FePd13 (C2/m) by r²SCAN → plasma frequency ωp 3.15 eV, rms Fermi velocity ⟨v_F²⟩^(1/2) 2.43 ×10⁵ m/s, interconnect figure of merit ρλ 15.9 ×10⁻¹⁶ Ω m², ωp,min 2.86 eV, ħω_p (max) 3.51 eV, product of resistivity and electron mean free path along the most favourable axis 13.3 ×10⁻¹⁶ Ω m²
IrYC2 (Amm2, #38) by r²SCAN → plasma frequency ωp 2.90 eV, rms Fermi velocity ⟨v_F²⟩^(1/2) 4.27 ×10⁵ m/s, interconnect figure of merit ρλ 26.9 ×10⁻¹⁶ Ω m², ωp,min 2.30 eV, ħω_p (max) 3.58 eV, product of resistivity and electron mean free path along the most favourable axis 18.0 ×10⁻¹⁶ Ω m²